r2SCAN run on Si [Fd-3m, #227], argon interstitial at the extrinsic Frank partial, Burgers vector 1/3⟨111⟩, line along ⟨110⟩, fault plane (111), core structure: 5/7 ring, with every atom fourfold, one defect per 15.4 Å of line finished: distance between Ar and its closest neighboring atom at the core, charge 0 = 2.84 Å, Löwdin charge on Ar at the dislocation core in charge state 0 = 0.16 e, distance of the lowest-energy site from the dislocation core centre, charge state 0 = 2.7 Å, ΔV/V (Voronoi) of its most favorable site in the clean core (q = 0) = 6.4 %